{"formula": "α-cristobalite SiO2(101) surface carrying 4.9 Si-H per nm²", "case": "O atom (in HO2; bonded to H and O; donating an H bond to O) of reacted O3 (split into OH (with H from the slab, on Si) and HO2 (with H from the slab, on Si)), coverage 0.61 per nm²", "xc": "PBEsol ΔSCF on r2SCAN+rVV10 geometries", "remark": "not checked against measurements; other products may be lower; less sure, as electrons probably drifted into a level that the hole pulls down", "core-level O 1s binding-energy shift (relative to O bonded to 2 O in gaseous O3) [eV]": -7.92}
{"formula": "formation of Al(CH3)Cl* and CH3* from Al(CH3)2Cl* on the Al-terminated (100) face of RuAl precoated with aluminum at 14.9 at./nm²", "case": "1.07 nm² cell", "xc": "r2SCAN+rVV10//rev-vdW-DF2", "remark": "the same calculation in rev-vdW-DF2 missed its lab check on clean surfaces' barriers; the barrier may be too high, as the path starts above the reactants' lowest state; the layer is metastable; no saddle was found on the path", "energy of the proposed path's top above the adsorbed reactant [eV]": 0.27, "energy of the proposed path's top relative to the gas-phase reactant [eV]": -1.14, "energy of the proposed path's top less that on the clean surface, both relative to the gas [eV]": -0.38}
{"formula": "amorphous In-Ga-Zn oxide (In:Ga:Zn = 1:1:2)", "case": "In atom (neighbours O at 2.04, 2.05, 2.07 and 2.14 Å; nearest metal Zn at 3.03 Å; 2.16 Å from the defect) at an O vacancy (charge +2; the missing O was bonded to 1 In, 1 Ga and 1 Zn; nearest metals In at 2.2 Å, Ga at 2.3 Å, Zn at 2.4 Å, Zn at 3.2 Å and Zn at 3.3 Å)", "xc": "LAK on r2SCAN geometries", "remark": "such values missed their lab check, which had only other elements; a learned potential made the glass", "quadrupole coupling C_Q of ¹¹⁵In [MHz]": 342, "field-gradient asymmetry η": 0.81}
{"formula": "reaction Ru(acac)2(CO)2* → Ru(acac)(CO)2* + acac* on Ru(0001) precovered with 15.7 Zn per nm²", "case": "1.59 nm² cell, acac: acetylacetonate", "xc": "RPBE//rev-vdW-DF2", "remark": "DFT didn't follow the whole path; it binds differently on the clean surface; the clean surface's value is doubtful", "energy of the transition state less that on the clean surface, both relative to the gas [eV]": 0.91}
{"formula": "reaction Mo(C6H6)2* → Mo(cyclo[CCHCHCHCHCH])(C6H6)* + H* on Si-terminated tetragonal MoSi2(112) precovered with 3.6 N(CH3)2 per nm²", "case": "1.65 nm² cell", "xc": "optB88-vdW//rev-vdW-DF2", "remark": "the same calculation in rev-vdW-DF2 missed its lab check on clean surfaces' barriers; the surface itself rearranges", "activation barrier from the adsorbed reactant [eV]": 1.54, "energy of the transition state relative to the gas-phase reactant [eV]": 0.60}
{"formula": "amorphous In-Ga oxide (In:Ga = 2:1)", "case": "In atom (bonded to 6 O at 2.07 to 2.26 Å), defect-free, quenched sample 7", "xc": "HSE06 on r2SCAN geometries", "remark": "such values missed their lab check, which had only other elements; a learned potential made the glass; the sign means little, as η is near 1", "quadrupole coupling C_Q of ¹¹⁵In [MHz]": 151}
{"formula": "amorphous gallium zinc oxide with an atomic Ga:Zn ratio of 1:5", "case": "O atom (bonded to 1 Ga and 3 Zn; 3.78 Å from the defect) at interstitial H (charge +1; as a hydroxyl; nearest metals Zn at 2.4 Å, Zn at 2.6 Å, Zn at 3.1 Å, Ga at 3.1 Å and Zn at 3.1 Å)", "xc": "HSE06 on r2SCAN geometries", "remark": "such values missed their lab check; a learned potential made the glass", "quadrupole coupling C_Q of ¹⁷O [MHz]": -3.39}
{"formula": "gas-phase reaction MoH2Cp2 + Si(NH2)(OSiH3)3 → MoH2(NH2)Cp + Si(OSiH3)3(cyclo[CHCHCHCHCH])", "case": "second reactant: a molecular model of an amino group on oxide; surface modeled: silicon oxynitride", "xc": "r2SCAN-D4//ωB97X-D3(BJ)", "remark": "not checked against measurements", "reaction enthalpy at 298 K [kJ/mol]": 241.8}
{"formula": "gaseous BMe2(Me-amd)", "case": "name: (N,N'-dimethylacetamidinato)dimethylborane", "xc": "B2GP-PLYP-D3(BJ)//ωB97X-D3(BJ)", "remark": "not checked against measurements", "vertical ionization energy [eV]": 8.10, "adiabatic ionization energy [eV]": 7.74}
{"formula": "wurtzite ZnO", "sg": "P63mc", "case": "N on O's site next to S on O's site, charge 0, spin 1/2, about Cs symmetry", "xc": "DD-PBE0 on HSE06 geometries", "net spin on all the N atoms [electrons]": 0.67, "net spin on all the O atoms [electrons]": 0.10, "net spin on all the S atoms [electrons]": 0.11, "net spin on all the Zn atoms [electrons]": 0.12}
{"formula": "PtF2 adsorbed on Pt(111)", "xc": "r2SCAN+rVV10//rev-vdW-DF2", "remark": "the same calculation in rev-vdW-DF2 missed its lab check on binding energies", "harmonic free energy of adsorption at 10 Pa (200 °C) [eV]": -1.87, "harmonic free energy of adsorption at 10 Pa (300 °C) [eV]": -1.62, "harmonic free energy of adsorption at 10 Pa (400 °C) [eV]": -1.37}
{"formula": "initially clean Mo(100) with 10.1 N atoms added per nm²", "case": "recoil ejection of Mo from the surface, kick along the outward normal to the Mo atom, which has 9 Mo-Mo and 4 Mo-N bonds to the surface and lies 0.25 Å below the highest atom, 0.79 nm² cell at 0 K", "xc": "PBEsol on r2SCAN geometries", "remark": "the same calculation in r2SCAN missed its lab check on differences between elements' cohesive energies", "frozen-atom removal energy (to take neutral Mo far away with every atom frozen) [eV]": 9.31}